Relaxed structures from a DFT study of the reaction N-Si(SiCl3)Cl2* + NH2 → N-Si(SiCl3)Cl(NH2)* + Cl (ligand's substitution by a radical; following N-H* + Si2Cl6 → N-Si(SiCl3)Cl2* + HCl; the grafted Si is bonded to one NH of the surface; SiCl3 = trichlorosilyl) on β-Si3N4(0001) with 6.0 NH2 and 6.0 NH per nm²

They can include metastable forms, forms that only their symmetry keeps from distorting, and reference structures, such as a clean host or a free molecule. Many lattices were held, and may come from another functional. Learned potentials proposed many of the starting structures, and made any amorphous part.

A slab (5 Cl, 46 H, 70 N and 47 Si atoms, net moment 1 μB), relaxed in r2SCAN+rVV10 with the first 60 atoms held:
168
Lattice="13.1581 0 0 -6.5791 11.3953 0 0 0 27.5" pbc="T T F"
H 10.907 0.976 6
H 6.859 1.361 6
H 1.971 1.461 6
H 4.328 4.775 6
H 0.28 5.159 6
H 8.55 5.26 6
H -2.251 8.573 6
H 6.859 8.958 6
H 1.971 9.058 6
H 4.546 1.866 6.36
H -0.657 2.727 6.36
H 9.269 3.005 6.359
H -2.033 5.664 6.36
H 5.922 6.525 6.36
H 2.689 6.803 6.359
H 4.546 9.463 6.36
H -0.657 10.323 6.36
H -3.89 10.602 6.359
N 8.772 0 7.197
Si 10.487 0.212 7.197
Si 7.731 1.379 7.197
Si 1.52 2.207 7.197
N -0.203 2.392 7.197
N 4.609 2.426 7.197
N 8.752 2.779 7.197
N 2.193 3.798 7.197
Si 3.908 4.011 7.197
Si 1.152 5.177 7.197
Si 8.099 6.006 7.197
N -1.97 6.225 7.197
N 6.376 6.191 7.197
N 2.173 6.577 7.197
N -4.386 7.597 7.197
Si -2.672 7.809 7.197
Si 7.731 8.975 7.197
Si 1.52 9.804 7.197
N -0.203 9.989 7.197
N 4.609 10.023 7.197
N -4.406 10.375 7.197
N 4.386 0 8.649
N 10.985 1.02 8.649
N 1.97 1.372 8.649
N 6.783 1.406 8.649
Si 5.059 1.591 8.649
Si -1.152 2.42 8.649
Si 9.251 3.586 8.649
N -2.193 3.799 8.649
N 4.406 4.818 8.649
N 0.203 5.205 8.649
N 8.549 5.171 8.649
Si -1.52 5.389 8.649
Si 5.427 6.218 8.649
Si 2.672 7.384 8.649
N 4.386 7.597 8.649
N -2.173 8.617 8.649
N 1.97 8.969 8.649
N 6.782 9.003 8.649
Si 5.059 9.188 8.649
Si -1.152 10.017 8.649
Si -3.908 11.183 8.649
Si 10.498 0.197 10.109
Si 7.745 1.393 10.103
Si 1.5 2.211 10.103
N -0.225 2.387 10.095
N 4.621 2.418 10.082
N 8.764 2.796 10.094
N 2.19 3.802 10.11
Si 3.913 4 10.109
Si 1.159 5.194 10.105
Si 8.082 6.003 10.106
N -1.958 6.21 10.094
N 6.358 6.184 10.098
N 2.178 6.597 10.095
N 8.771 7.595 10.11
Si -2.664 7.792 10.103
Si 7.735 8.989 10.109
Si 1.504 9.8 10.109
N -0.217 9.982 10.087
N 4.622 10.008 10.098
N -4.407 10.391 10.084
N 2.196 11.392 10.118
N 1.95 1.386 11.547
N 6.804 1.416 11.545
Si 5.086 1.573 11.531
N -2.176 8.596 11.549
Si -1.182 10.005 11.538
Si -3.911 11.213 11.538
N 4.383 0 11.581
N 10.98 0.995 11.565
Si -1.166 2.401 11.567
Si 9.251 3.61 11.562
N -2.187 3.801 11.64
N 4.4 4.789 11.566
N 0.227 5.229 11.559
N 8.533 5.184 11.559
Si -1.496 5.39 11.565
Si 5.407 6.193 11.563
Si 2.673 7.406 11.559
N 4.388 7.593 11.613
N 1.938 8.975 11.571
N 6.805 9.016 11.565
Si 5.085 9.176 11.565
N -0.152 2.413 12.935
N 4.559 2.415 12.891
N 8.758 2.721 12.925
N 6.414 6.224 12.935
N -2.017 6.264 12.931
N 2.214 6.508 12.94
N 4.53 10.028 12.931
N -0.183 10.054 12.902
N -4.385 10.343 12.905
Si 10.463 0.215 13.044
Si 7.71 1.37 13.038
Si 1.547 2.205 13.035
Si 1.159 5.152 13.032
Si 8.109 6.022 13.034
Si -2.689 7.835 13.035
Si 1.501 9.825 13.04
N 2.2 3.796 13.149
Si 3.912 3.977 13.054
N 8.765 7.604 13.144
Si 7.745 8.992 13.057
N 8.755 0.001 13.177
H 4.271 1.793 13.643
H -0.497 3.066 13.643
H -3.693 10.391 13.65
H 9.472 2.713 13.655
H -2.379 5.639 13.652
H 2.931 6.578 13.669
H 4.407 9.42 13.745
H -0.595 10.572 13.675
H 5.923 6.571 13.762
H 1.743 7.91 14.23
N 10.907 1.091 14.449
N 2.104 1.397 14.439
N 6.726 1.359 14.426
N 0.152 5.087 14.417
N 8.658 5.198 14.438
N -2.261 8.728 14.434
N 1.82 8.905 14.446
N 6.96 9.203 14.549
H 11.881 1.333 14.571
H 6.079 2.104 14.632
H 8.351 4.252 14.611
N 4.482 4.536 14.55
H 5.486 4.635 14.638
H -0.499 5.841 14.587
H 6.41 10.052 14.617
H 1.771 0.479 14.692
H -1.296 8.83 14.715
H 6.413 8.461 14.981
H 4.056 5.296 15.069
H 2.262 1.981 15.25
H -2.85 8.57 15.242
H 10.527 0.655 15.287
H 7.085 0.915 15.261
H 0.633 4.841 15.275
H 8.653 5.748 15.288
Cl 4.415 7.554 15.524
Si 2.033 9.197 16.102
N 3.313 10.228 16.591
H 4.216 9.77 16.65
Cl 0.399 10.388 16.76
Cl 2.276 5.474 17.209
Cl -0.572 7.02 17.318
H 3.126 10.776 17.422
Si 1.466 7.349 17.452
Cl 1.889 7.919 19.372

A slab (5 Cl, 46 H, 70 N and 47 Si atoms, net moment 1 μB), relaxed in r2SCAN+rVV10 with the first 60 atoms held:
168
Lattice="13.1581 0 0 -6.5791 11.3953 0 0 0 27.5" pbc="T T F"
H 10.907 0.976 6
H 6.859 1.361 6
H 1.971 1.461 6
H 4.328 4.775 6
H 0.28 5.159 6
H 8.55 5.26 6
H -2.251 8.573 6
H 6.859 8.958 6
H 1.971 9.058 6
H 4.546 1.866 6.36
H -0.657 2.727 6.36
H 9.269 3.005 6.359
H -2.033 5.664 6.36
H 5.922 6.525 6.36
H 2.689 6.803 6.359
H 4.546 9.463 6.36
H -0.657 10.323 6.36
H -3.89 10.602 6.359
N 8.772 0 7.197
Si 10.487 0.212 7.197
Si 7.731 1.379 7.197
Si 1.52 2.207 7.197
N -0.203 2.392 7.197
N 4.609 2.426 7.197
N 8.752 2.779 7.197
N 2.193 3.798 7.197
Si 3.908 4.011 7.197
Si 1.152 5.177 7.197
Si 8.099 6.006 7.197
N -1.97 6.225 7.197
N 6.376 6.191 7.197
N 2.173 6.577 7.197
N -4.386 7.597 7.197
Si -2.672 7.809 7.197
Si 7.731 8.975 7.197
Si 1.52 9.804 7.197
N -0.203 9.989 7.197
N 4.609 10.023 7.197
N -4.406 10.375 7.197
N 4.386 0 8.649
N 10.985 1.02 8.649
N 1.97 1.372 8.649
N 6.783 1.406 8.649
Si 5.059 1.591 8.649
Si -1.152 2.42 8.649
Si 9.251 3.586 8.649
N -2.193 3.799 8.649
N 4.406 4.818 8.649
N 0.203 5.205 8.649
N 8.549 5.171 8.649
Si -1.52 5.389 8.649
Si 5.427 6.218 8.649
Si 2.672 7.384 8.649
N 4.386 7.597 8.649
N -2.173 8.617 8.649
N 1.97 8.969 8.649
N 6.782 9.003 8.649
Si 5.059 9.188 8.649
Si -1.152 10.017 8.649
Si -3.908 11.183 8.649
Si 10.493 0.201 10.106
Si 7.741 1.386 10.103
Si 1.507 2.21 10.106
N -0.219 2.391 10.092
N 4.613 2.413 10.086
N 8.762 2.792 10.092
N 2.192 3.8 10.112
Si 3.911 4 10.107
Si 1.159 5.189 10.106
Si 8.086 6.007 10.106
N -1.963 6.211 10.092
N 6.359 6.189 10.093
N 2.18 6.595 10.097
N -4.387 7.598 10.118
Si -2.667 7.798 10.106
Si 7.735 8.986 10.109
Si 1.51 9.803 10.116
N -0.217 9.986 10.091
N 4.616 10.007 10.097
N -4.404 10.39 10.092
N 2.195 11.393 10.112
N 6.794 1.414 11.541
Si 5.074 1.577 11.548
N -2.172 8.602 11.55
N 10.988 1.003 11.55
N 1.956 1.381 11.552
Si -1.161 2.407 11.565
Si 9.248 3.601 11.564
N -2.192 3.796 11.639
N 4.403 4.799 11.553
N 0.215 5.211 11.55
N 8.541 5.179 11.55
Si -1.505 5.383 11.562
Si 5.411 6.201 11.564
Si 2.669 7.406 11.569
N 4.387 7.596 11.643
N 1.951 8.982 11.578
N 6.793 9.012 11.557
Si 5.072 9.183 11.571
Si -1.166 10.009 11.559
Si -3.915 11.201 11.563
N -2.199 11.391 11.622
N -0.142 2.421 12.927
N 4.557 2.449 12.899
N 8.739 2.73 12.931
N 6.435 6.213 12.922
N -2.019 6.259 12.925
N 2.175 6.506 12.925
N -0.163 10.039 12.925
N 4.561 10.059 12.939
N -4.42 10.327 12.933
Si 10.473 0.241 13.038
Si 7.706 1.367 13.035
Si 1.552 2.212 13.037
Si 3.905 4.016 13.049
Si 1.137 5.147 13.034
Si 8.127 6.009 13.029
Si -2.681 7.834 13.031
Si 7.718 8.959 13.038
N 8.77 0.014 13.144
Si 1.528 9.83 13.069
N 2.199 3.802 13.155
N -4.384 7.6 13.161
H 9.472 2.703 13.643
H -2.372 5.633 13.65
H -0.537 10.658 13.648
H 4.28 1.834 13.661
H -0.501 3.047 13.652
H 2.824 6.58 13.708
H 6.064 6.821 13.652
H 4.296 9.453 13.714
H -3.693 10.325 13.651
H 1.639 7.963 14.308
N 10.91 1.158 14.413
N 6.696 1.3 14.41
N 2.107 1.396 14.438
N 0.131 5.074 14.421
N 8.684 5.188 14.429
N -2.253 8.744 14.415
N 6.743 8.861 14.445
N 4.441 4.722 14.487
N 1.913 8.932 14.475
H 11.888 1.331 14.593
H 6.09 2.077 14.63
H 8.372 4.246 14.619
H 5.404 4.995 14.6
H -0.504 5.85 14.56
H -1.279 8.95 14.589
H 1.766 0.473 14.661
H 6.058 9.558 14.699
H 7.131 0.914 15.243
H 3.831 5.167 15.162
H 10.411 0.883 15.256
H 2.216 1.968 15.265
H 0.673 4.962 15.274
H 8.745 5.735 15.277
H -2.699 8.473 15.283
H 7.196 8.488 15.267
Si 2.335 9.056 16.15
Cl 2.569 6.671 16.321
Cl 2.164 11.266 16.53
N 4.003 9.14 16.576
H 4.436 8.285 16.893
H 4.298 9.941 17.115
Cl -0.685 7.053 17.218
Cl -0.976 10.255 17.275
Si 0.445 8.765 17.531
Cl 0.997 8.765 19.502

A slab (5 Cl, 46 H, 70 N and 47 Si atoms, net moment 1 μB), relaxed in r2SCAN+rVV10 with the first 60 atoms held:
168
Lattice="13.1581 0 0 -6.5791 11.3953 0 0 0 27.5" pbc="T T F"
H 10.907 0.976 6
H 6.859 1.361 6
H 1.971 1.461 6
H 4.328 4.775 6
H 0.28 5.159 6
H 8.55 5.26 6
H -2.251 8.573 6
H 6.859 8.958 6
H 1.971 9.058 6
H 4.546 1.866 6.36
H -0.657 2.727 6.36
H 9.269 3.005 6.359
H -2.033 5.664 6.36
H 5.922 6.525 6.36
H 2.689 6.803 6.359
H 4.546 9.463 6.36
H -0.657 10.323 6.36
H -3.89 10.602 6.359
N 8.772 0 7.197
Si 10.487 0.212 7.197
Si 7.731 1.379 7.197
Si 1.52 2.207 7.197
N -0.203 2.392 7.197
N 4.609 2.426 7.197
N 8.752 2.779 7.197
N 2.193 3.798 7.197
Si 3.908 4.011 7.197
Si 1.152 5.177 7.197
Si 8.099 6.006 7.197
N -1.97 6.225 7.197
N 6.376 6.191 7.197
N 2.173 6.577 7.197
N -4.386 7.597 7.197
Si -2.672 7.809 7.197
Si 7.731 8.975 7.197
Si 1.52 9.804 7.197
N -0.203 9.989 7.197
N 4.609 10.023 7.197
N -4.406 10.375 7.197
N 4.386 0 8.649
N 10.985 1.02 8.649
N 1.97 1.372 8.649
N 6.783 1.406 8.649
Si 5.059 1.591 8.649
Si -1.152 2.42 8.649
Si 9.251 3.586 8.649
N -2.193 3.799 8.649
N 4.406 4.818 8.649
N 0.203 5.205 8.649
N 8.549 5.171 8.649
Si -1.52 5.389 8.649
Si 5.427 6.218 8.649
Si 2.672 7.384 8.649
N 4.386 7.597 8.649
N -2.173 8.617 8.649
N 1.97 8.969 8.649
N 6.782 9.003 8.649
Si 5.059 9.188 8.649
Si -1.152 10.017 8.649
Si -3.908 11.183 8.649
Si 10.493 0.201 10.107
Si 7.741 1.387 10.102
Si 1.506 2.211 10.104
N -0.221 2.389 10.094
N 4.613 2.413 10.084
N 8.761 2.791 10.091
N 2.191 3.801 10.109
Si 3.91 4 10.104
Si 1.159 5.191 10.106
Si 8.086 6.007 10.105
N -1.964 6.211 10.091
N 6.359 6.19 10.093
N 2.179 6.598 10.101
N 8.77 7.597 10.115
Si -2.669 7.797 10.103
Si 7.736 8.986 10.106
Si 1.511 9.801 10.12
N -0.216 9.983 10.092
N 4.616 10.008 10.097
N -4.404 10.391 10.091
N 2.195 11.392 10.118
N 1.958 1.384 11.55
N 6.793 1.414 11.539
Si 5.072 1.577 11.543
N 4.4 4.803 11.548
N 0.214 5.213 11.548
N 8.54 5.178 11.549
N -2.175 8.603 11.544
N 10.982 1.004 11.554
Si -1.163 2.407 11.568
Si 9.247 3.6 11.563
N -2.193 3.797 11.641
Si -1.506 5.384 11.561
Si 5.411 6.202 11.562
Si 2.668 7.403 11.578
N 4.386 7.597 11.646
N 1.951 8.981 11.589
N 6.794 9.014 11.553
Si 5.074 9.183 11.568
Si -1.168 10.005 11.555
Si -3.913 11.203 11.557
N -2.197 11.39 11.618
N -0.144 2.417 12.929
N 4.541 2.45 12.889
N 8.739 2.724 12.928
N 6.435 6.214 12.919
N -2.022 6.265 12.923
N 2.162 6.517 12.942
N -0.169 10.023 12.927
N 4.559 10.061 12.934
N -4.416 10.331 12.926
Si 10.466 0.239 13.04
Si 7.701 1.366 13.032
Si 1.552 2.216 13.034
Si 3.9 4.024 13.04
Si 1.127 5.15 13.038
Si 8.126 6.01 13.025
Si -2.684 7.838 13.025
Si 7.725 8.963 13.029
N 2.196 3.807 13.148
Si 1.518 9.821 13.077
N 8.761 0.007 13.165
N -4.386 7.601 13.153
H 9.472 2.7 13.641
H -0.489 3.062 13.647
H -2.386 5.638 13.642
H -3.694 10.336 13.649
H 4.258 1.836 13.651
H 2.805 6.578 13.732
H 6.055 6.81 13.654
H 4.347 9.451 13.721
H -0.562 10.619 13.656
N 10.908 1.147 14.42
N 6.668 1.324 14.392
N 2.112 1.403 14.436
N 0.101 5.041 14.406
N 8.686 5.189 14.425
N -2.266 8.756 14.413
N 6.754 8.892 14.434
N 4.442 4.75 14.463
H -0.55 5.805 14.531
H 1.629 7.977 14.451
N 1.876 8.966 14.539
H 11.885 1.339 14.587
H 6.068 2.114 14.58
H 8.369 4.25 14.615
H 5.404 5.014 14.596
H -1.285 8.865 14.635
H 1.765 0.482 14.66
H 6.13 9.642 14.69
H 7.086 0.965 15.242
H 3.825 5.086 15.2
H 10.43 0.877 15.273
H 2.195 1.982 15.263
H 0.656 4.98 15.26
H 8.748 5.737 15.273
H -2.756 8.479 15.256
H 7.169 8.477 15.256
Si 2.254 9.259 16.186
Cl 2.42 6.294 16.356
Cl 4.287 9.089 16.57
Cl 2.033 11.315 16.585
Cl -0.701 7.281 16.964
Si 0.949 8.224 17.835
H 2.315 6.604 18.905
Cl -0.003 9.758 18.883
N 1.744 7.415 19.076
H 1.545 7.618 20.042

A slab (4 Cl, 46 H, 70 N and 47 Si atoms), relaxed in r2SCAN+rVV10 with the first 60 atoms held:
167
Lattice="13.1581 0 0 -6.5791 11.3953 0 0 0 27.5" pbc="T T F"
H 10.907 0.976 6
H 6.859 1.361 6
H 1.971 1.461 6
H 4.328 4.775 6
H 0.28 5.159 6
H 8.55 5.26 6
H -2.251 8.573 6
H 6.859 8.958 6
H 1.971 9.058 6
H 4.546 1.866 6.36
H -0.657 2.727 6.36
H 9.269 3.005 6.359
H -2.033 5.664 6.36
H 5.922 6.525 6.36
H 2.689 6.803 6.359
H 4.546 9.463 6.36
H -0.657 10.323 6.36
H -3.89 10.602 6.359
N 8.772 0 7.197
Si 10.487 0.212 7.197
Si 7.731 1.379 7.197
Si 1.52 2.207 7.197
N -0.203 2.392 7.197
N 4.609 2.426 7.197
N 8.752 2.779 7.197
N 2.193 3.798 7.197
Si 3.908 4.011 7.197
Si 1.152 5.177 7.197
Si 8.099 6.006 7.197
N -1.97 6.225 7.197
N 6.376 6.191 7.197
N 2.173 6.577 7.197
N -4.386 7.597 7.197
Si -2.672 7.809 7.197
Si 7.731 8.975 7.197
Si 1.52 9.804 7.197
N -0.203 9.989 7.197
N 4.609 10.023 7.197
N -4.406 10.375 7.197
N 4.386 0 8.649
N 10.985 1.02 8.649
N 1.97 1.372 8.649
N 6.783 1.406 8.649
Si 5.059 1.591 8.649
Si -1.152 2.42 8.649
Si 9.251 3.586 8.649
N -2.193 3.799 8.649
N 4.406 4.818 8.649
N 0.203 5.205 8.649
N 8.549 5.171 8.649
Si -1.52 5.389 8.649
Si 5.427 6.218 8.649
Si 2.672 7.384 8.649
N 4.386 7.597 8.649
N -2.173 8.617 8.649
N 1.97 8.969 8.649
N 6.782 9.003 8.649
Si 5.059 9.188 8.649
Si -1.152 10.017 8.649
Si -3.908 11.183 8.649
Si 10.493 0.201 10.103
Si 7.739 1.389 10.101
Si 1.505 2.208 10.101
N -0.22 2.39 10.095
N 4.617 2.414 10.092
N 8.762 2.79 10.093
N 2.192 3.799 10.129
Si 3.913 3.998 10.099
Si 1.159 5.189 10.101
Si 8.087 6.007 10.101
N -1.96 6.212 10.094
N 6.362 6.19 10.092
N 2.182 6.591 10.095
N -4.385 7.597 10.131
Si -2.664 7.797 10.101
Si 7.739 8.987 10.101
Si 1.504 9.802 10.104
N -0.219 9.988 10.093
N 4.615 10.008 10.096
N -4.4 10.39 10.093
N 2.193 11.392 10.136
Si -1.171 10.011 11.549
N 4.381 0.004 11.639
N 10.989 1 11.558
N 1.95 1.378 11.555
N 6.794 1.421 11.553
Si 5.075 1.588 11.553
Si -1.162 2.406 11.558
Si 9.251 3.602 11.554
N -2.189 3.798 11.645
N 4.412 4.801 11.551
N 0.218 5.227 11.556
N 8.534 5.173 11.553
Si -1.503 5.387 11.556
Si 5.421 6.204 11.554
Si 2.673 7.397 11.555
N 4.389 7.596 11.649
N -2.167 8.601 11.553
N 1.94 8.966 11.569
N 6.797 9.017 11.555
Si 5.079 9.184 11.556
Si -3.916 11.201 11.555
N -0.157 2.419 12.938
N 4.566 2.449 12.936
N 8.762 2.722 12.932
N 6.428 6.219 12.932
N -2.017 6.254 12.935
N -0.17 10.046 12.93
N 4.56 10.052 12.934
N -4.406 10.326 12.937
Si 10.475 0.231 13.027
Si 7.721 1.37 13.017
Si 1.538 2.209 13.02
Si 3.903 4.019 13.014
Si 1.143 5.155 13.02
Si 8.123 6.007 13.017
N 2.198 6.515 12.951
Si -2.681 7.827 13.017
Si 7.727 8.962 13.02
Si 1.517 9.826 13.016
N 8.769 0 13.186
N 2.198 3.799 13.174
N -4.384 7.598 13.177
H 4.148 1.818 13.622
H 9.519 2.67 13.616
H -0.498 3.095 13.624
H -2.434 5.622 13.62
H 3.009 6.367 13.563
H 6.089 6.901 13.613
H -3.651 10.285 13.623
H -0.517 10.726 13.608
H 4.272 9.421 13.676
H 1.865 7.886 14.181
N 10.901 1.134 14.43
N 6.73 1.323 14.432
N 2.106 1.383 14.426
N 4.342 4.943 14.4
N 0.141 5.088 14.416
N 8.687 5.176 14.42
N -2.233 8.732 14.42
N 1.914 8.887 14.431
N 6.729 8.885 14.425
H 6.08 2.09 14.543
H 5.318 5.16 14.544
H -1.242 8.895 14.546
H 1.79 0.434 14.569
H 11.88 1.339 14.576
H 8.388 4.22 14.557
H -0.537 5.825 14.552
H 6.098 9.651 14.62
H 10.464 0.803 15.282
H 7.287 1.179 15.268
H 2.049 1.924 15.279
H 3.874 4.701 15.262
H 0.624 4.874 15.279
H 8.647 5.707 15.28
H -2.647 8.385 15.277
H 7.202 8.587 15.267
Si 2.113 9.24 16.056
H 0.313 10.757 16.233
N 1.27 10.643 16.544
Cl 4.072 9.568 16.671
Cl -0.563 7.114 17.245
Cl 2.413 5.675 17.307
Si 1.449 7.488 17.463
H 1.387 10.973 17.493
Cl 1.724 8.13 19.393

A slab (4 Cl, 46 H, 70 N and 47 Si atoms), relaxed in r2SCAN+rVV10 with the first 60 atoms held:
167
Lattice="13.1581 0 0 -6.5791 11.3953 0 0 0 27.5" pbc="T T F"
H 10.907 0.976 6
H 6.859 1.361 6
H 1.971 1.461 6
H 4.328 4.775 6
H 0.28 5.159 6
H 8.55 5.26 6
H -2.251 8.573 6
H 6.859 8.958 6
H 1.971 9.058 6
H 4.546 1.866 6.36
H -0.657 2.727 6.36
H 9.269 3.005 6.359
H -2.033 5.664 6.36
H 5.922 6.525 6.36
H 2.689 6.803 6.359
H 4.546 9.463 6.36
H -0.657 10.323 6.36
H -3.89 10.602 6.359
N 8.772 0 7.197
Si 10.487 0.212 7.197
Si 7.731 1.379 7.197
Si 1.52 2.207 7.197
N -0.203 2.392 7.197
N 4.609 2.426 7.197
N 8.752 2.779 7.197
N 2.193 3.798 7.197
Si 3.908 4.011 7.197
Si 1.152 5.177 7.197
Si 8.099 6.006 7.197
N -1.97 6.225 7.197
N 6.376 6.191 7.197
N 2.173 6.577 7.197
N -4.386 7.597 7.197
Si -2.672 7.809 7.197
Si 7.731 8.975 7.197
Si 1.52 9.804 7.197
N -0.203 9.989 7.197
N 4.609 10.023 7.197
N -4.406 10.375 7.197
N 4.386 0 8.649
N 10.985 1.02 8.649
N 1.97 1.372 8.649
N 6.783 1.406 8.649
Si 5.059 1.591 8.649
Si -1.152 2.42 8.649
Si 9.251 3.586 8.649
N -2.193 3.799 8.649
N 4.406 4.818 8.649
N 0.203 5.205 8.649
N 8.549 5.171 8.649
Si -1.52 5.389 8.649
Si 5.427 6.218 8.649
Si 2.672 7.384 8.649
N 4.386 7.597 8.649
N -2.173 8.617 8.649
N 1.97 8.969 8.649
N 6.782 9.003 8.649
Si 5.059 9.188 8.649
Si -1.152 10.017 8.649
Si -3.908 11.183 8.649
Si 10.493 0.201 10.103
Si 7.738 1.39 10.102
Si 1.505 2.208 10.101
N -0.219 2.391 10.094
N 4.617 2.414 10.092
N 8.761 2.791 10.093
N 2.193 3.799 10.128
Si 3.913 3.999 10.1
Si 1.159 5.19 10.101
Si 8.087 6.006 10.101
N -1.96 6.213 10.093
N 6.361 6.189 10.093
N 2.183 6.591 10.095
N -4.385 7.597 10.13
Si -2.664 7.797 10.101
Si 7.739 8.986 10.101
Si 1.505 9.802 10.103
N -0.219 9.99 10.094
N 4.615 10.008 10.096
N -4.401 10.39 10.093
N 2.192 11.393 10.135
Si -1.172 10.011 11.549
N 4.379 0.003 11.638
N 10.99 1 11.558
N 1.949 1.378 11.555
N 6.792 1.424 11.558
Si 5.071 1.587 11.552
Si -1.162 2.407 11.558
Si 9.253 3.603 11.553
N -2.188 3.8 11.643
N 4.414 4.797 11.554
N 0.219 5.227 11.556
N 8.534 5.173 11.553
Si -1.502 5.389 11.556
Si 5.421 6.203 11.555
Si 2.672 7.397 11.555
N 4.389 7.595 11.648
N -2.167 8.602 11.552
N 1.941 8.967 11.567
N 6.797 9.016 11.554
Si 5.079 9.182 11.555
Si -3.918 11.201 11.554
N -0.159 2.418 12.94
N 4.556 2.442 12.939
N 8.772 2.721 12.932
N 6.429 6.218 12.934
N -2.015 6.257 12.934
N -0.166 10.048 12.928
N 4.563 10.052 12.933
N -4.408 10.326 12.936
Si 10.48 0.23 13.026
Si 7.728 1.372 13.015
Si 1.534 2.209 13.02
Si 3.9 4.018 13.016
Si 1.142 5.155 13.021
Si 8.124 6.008 13.017
N 2.198 6.515 12.95
Si -2.681 7.829 13.017
Si 7.726 8.961 13.019
Si 1.521 9.827 13.014
N 8.772 0.002 13.179
N 2.195 3.798 13.173
N -4.384 7.599 13.174
H 4.107 1.812 13.608
H 9.535 2.665 13.61
H -0.501 3.091 13.628
H -2.429 5.625 13.621
H 3.006 6.372 13.566
H 6.089 6.899 13.615
H -3.652 10.284 13.621
H -0.53 10.692 13.629
H 4.274 9.422 13.677
H 1.868 7.894 14.189
N 10.899 1.125 14.438
N 2.106 1.382 14.424
N 6.744 1.367 14.447
H 6.024 2.083 14.44
N 4.339 4.94 14.403
N 0.139 5.087 14.416
N 8.691 5.176 14.418
N -2.242 8.739 14.418
N 1.927 8.896 14.428
N 6.73 8.882 14.424
H 5.314 5.16 14.548
H 1.794 0.432 14.569
H 11.877 1.325 14.597
H 8.396 4.219 14.552
H -0.536 5.828 14.552
H -1.255 8.891 14.576
H 6.097 9.643 14.626
H 10.448 0.789 15.281
H 7.333 1.487 15.266
H 2.059 1.922 15.278
H 3.869 4.701 15.265
H 0.624 4.878 15.28
H 8.652 5.704 15.28
H -2.689 8.421 15.269
H 7.197 8.571 15.266
H 0.553 11.035 15.997
Si 2.129 9.263 16.052
N 1.383 10.724 16.489
Cl 4.111 9.425 16.675
Cl -0.635 7.181 17.202
Cl 2.338 5.743 17.32
H 1.426 11.064 17.438
Si 1.37 7.557 17.465
Cl 1.602 8.203 19.398
